Calculations on LaO₃Sc [P2₁/m] with RPBE yield a CBM effective mass of 0.85 m0.
With HSE06@PBE, we obtain for BaPSe3 [P21/c] a calculated band-gap energy of 3.04 eV.
With MACE-MPA-0 (machine-learned potential), we obtain for a neutral O vacancy (next to 1 Sc, 1 Ta and 1 Y) in YScTa2O8 [P2] (24-atom cell, from the pure elements) an E_f of 6.59 eV.
With PBE+D3(BJ), we obtain for Br₈CdLi₃Na₃ [C2/m] (remark: doubtful: it includes the strain energy of another functional's geometry) a formation energy from the elements of -1.61 eV per atom.
Calculations on LaO₆PPb₂ [Fm3̄m] with RPBE yield a formation energy from the elements of -1.73 eV per atom.
With SCAN, we obtain for CHf₂N₃Ti₂ [R3m] a mean density of states in a window of roughly ±0.4 eV centred on EF of 0.333 states/eV per atom.
With DFT-PBE, we obtain for the (10-10) surface of wurtzite MgO [P63mc] (11.4 Å film) a calculated lowest direct band-gap energy E_dir of 2.860 eV. When bulk MgO (NaCl type, Fm-3m) is measured, the band gap is 8.0 eV.
With DFT (LDA), we obtain for a sheet of MoTe₄W [C2/m] (thickness of 2 layers) an ionization potential (IP) of 5.02 eV.
With AM05, we obtain for a neutral magnesium vacancy (site 4 of 8) in Mg₈S₇Se [P3m1] (48-atom supercell, referenced to the pure elements) (remark: doubtful: it includes the strain energy of another functional's geometry) an E_f of 6.08 eV.
With PET-MAD-S 1.6 (machine-learned potential), we obtain for the (001) surface plane of CuO₃Sr₂ [Immm] (19.0 Å thick film) a surface energy per unit area of 0.64 J/m².
Calculations on the (001) surface of ZnAs [Pbca] (3.8 Å film) with DFT-PBE yield a surface energy per unit area of 0.43 J/m².
With DFT-PBE, we obtain for the (101̄0) surface plane of wurtzite GaP (6.6 Å thick film) an electron affinity χ of 3.90 eV. In experiments on GaP (cubic, F-43m), the electron affinity is 3.8 eV.